First-principles data

Cl substituting for O (2-fold site) in CuSiO3 [Pmma] (1 in 18) was studied in HSE06+D3(BJ) (remark: not the ground state; doubtful: it includes the strain energy of another functional's geometry), where its ΔE_sub equals 4.88 eV.
A neutral Te-on-In antisite (site 2 of 2) in In3Ga2Te5 [C2/m] (30-atom cell, from the pure elements) was studied in r²SCAN+D3(BJ)-ATM, where its formation energy E_f equals 1.15 eV.
In4Al4Se7S [Pm] was studied in LAK (remark: doubtful: it includes the strain energy of another functional's geometry), where its energy relative to the composition-weighted average of InAlS2 and InAlSe2 in their Pnma forms equals -0.138 meV atom⁻¹.
Within LDA, the (010) surface of Mg6S5Se [C2/m] (5.5 Å film) (remark: doubtful: it includes the strain energy of another functional's geometry) is found to have a surface energy per unit area of 1.41 J/m².
Within PBEsol, the (010) surface plane of RhAsS [Pca21] (5.8 Å thick layer) is found to have a calculated lowest direct band-gap energy E_dir of 0.320 eV.
Within LDA, NbIr [Pmma] is found to have a DOS within ~0.4 eV of EF of 0.866 states/eV per atom.
Au2AlGaS4 [I222] was studied in vdW-DF2 (remark: doubtful), where its average electron effective mass equals 0.63 m0.
Fe3Pt2Ni5 [P2/m] was studied in r2SCAN (remark: doubtful: it includes the strain energy of another functional's geometry), where its formation energy per atom equals -0.11 eV per atom.
Within r2SCAN, a neutral Pt vacancy (next to 5 Pd and 7 Pt) in Pt4Pd3 [Immm] (35-atom cell) is found to have a mean outward relaxation of the nearest neighbours around the defect of -0.052 Å and a maximum host-atom displacement of 0.092 Å.
Within HSE06, Tl2TeCl2Br4 [C2/m] is found to have a calculated maximum gap around the Fermi energy of 2.763 eV and a calculated energy gap between occupied and unoccupied states of 2.763 eV.
Within PBEsol, a neutral native vanadium interstitial in MgInVCl6 [P312] (calculated in a cell of 27 atoms) is found to have a DOS within ~0.4 eV of EF of 0.402 states/eV per atom, a spin polarisation in the vicinity of the Fermi level of 100 %, a net spin magnetic moment per cell of 11 μB and a maximum local spin moment of 2.321 μB.
Within r2SCAN, a neutral Tl vacancy in CaTl3 [Pm-3m] (32-atom cell) is found to have a mean outward relaxation of the nearest neighbours around the defect of -0.045 Å and a maximum host-atom displacement of 0.066 Å.
Within WC, the (0001) surface plane of FeCu2Al4 [R-3m] (6.6 Å thick layer) (remark: doubtful: it includes the strain energy of another functional's geometry) is found to have a surface energy per unit area of 1.58 J/m².
Within rev-vdW-DF2, the (11-20) surface plane of TlCdSbBr6 [P312] (10.7 Å thick layer) is found to have a conduction band minimum below the vacuum level of 4.02 eV.
Within r2SCAN, Ti4GeN3 [P63/mmc] is found to have a formation energy per atom of -1.63 eV per atom.
Within r2SCAN, a neutral missing selenium atom in a sheet of Ta2MoS5Se (relative to the pure elements, supercell of 36 atoms) is found to have a formation energy E_f of 1.97 eV.
Substitutional zinc on the silver site (next to 4 Ag and 8 Au) in Au2Ag3 [I4/mmm] (substituted fraction x = 1/15) was studied in HSE06, where its DOS within ~0.4 eV of EF equals 0.213 states/eV per atom.
Mg2YGa4 [C2/c] was studied in LDA, where its calculated E_gap equals 0.00 eV.
Within r2SCAN, substitutional iron on the zinc site (site 3 of 6) in ordered ZnS0.125Se0.875 [P1] (substituted fraction x = 1/24) is found to have an a of 6.884 Å, a b of 7.650 Å, a c-axis lattice parameter of 7.643 Å, an average distance from the impurity site to the 4 nearest atoms of 2.451 Å and an atomic volume change ΔΩ/Ω0 of 0.080 %.
A neutral missing chlorine atom (site 2 of 3) in ordered RuCl2.5I0.5 [Amm2] (relative to the pure elements, supercell of 32 atoms) was studied in r²SCAN+SOC (remark: doubtful: it includes the strain energy of another functional's geometry), where its formation energy E_f equals 2.59 eV.
The (100) surface plane of La3Ni2N3P2 [I4/mmm] (3.8 Å thick layer) was studied in r²SCAN+rVV10, where its surface energy per unit area equals 1.42 J/m².
Within PET-MAD-S 1.6 (machine-learned potential), the (100) surface plane of YZrGe [P4/nmm] (16.5 Å thick layer) is found to have a surface energy per unit area of 1.60 J/m².
A neutral missing sulfur atom (site 2 of 6) in W3MoS6Te2 [P3m1] (relative to the pure elements, supercell of 36 atoms) was studied in HSE06+D3(BJ) (remark: doubtful: it includes the strain energy of another functional's geometry), where its formation energy E_f equals 4.37 eV.
Within r2SCAN, substitutional manganese on the copper site in La2Pd2Cu [C2/m] (substituted fraction x = 1/6) is found to have a DOS within ~0.4 eV of EF of 0.729 states/eV per atom, a spin polarisation in the vicinity of the Fermi level of -1.66 %, a net spin magnetic moment per cell of 4.009 μB and a maximum local spin moment of 4.246 μB.
Within vdW-DF3-opt2, a neutral Cu interstitial in MgSn3Zn2O6 [Cm] (24-atom cell, from the pure elements) (remark: doubtful: it includes the strain energy of another functional's geometry) is found to have a formation energy E_f of 2.52 eV.
Within optB88-vdW, Sb substituting for P (site 1 of 4) in In6GaP4As3 [P1] (1 in 8) is found to have a calculated energy gap between occupied and unoccupied states of 0.000 eV.
Pt6AgAu3Cu4 [P1] was studied in PBEsol, where its cell volume per atom equals 14.6 Å³/atom.
Within HSE06, substitutional arsenic on the oxygen site (site 2 of 4) in TiO2(B) [C2/m] (substituted fraction x = 1/24) is found to have an a of 12.11 Å, a b of 3.710 Å, a c-axis lattice parameter of 6.701 Å and an atomic volume change ΔΩ/Ω0 of 1.795 %.
The (11-20) surface of RuIr [P-6m2] (4.1 Å film) was studied in r²SCAN+SOC, where its DOS within ~0.2 eV of EF equals 1.548 states/eV per atom.
Within r2SCAN, Sr2AgGa4Ge3 [C222] is found to have an a of 6.460 Å, a b of 6.547 Å and a c-axis lattice parameter of 10.28 Å.
Within r2SCAN, a neutral missing barium atom in BaSrSi [F-43m] (relative to the pure elements, supercell of 24 atoms) is found to have a formation energy E_f of 2.44 eV.
The (010) surface plane of TiV6Mo5 [Cmmm] (19.4 Å thick layer) was studied in HSEsol (remark: doubtful: it includes the strain energy of another functional's geometry), where its surface energy per unit area equals 3.06 J/m².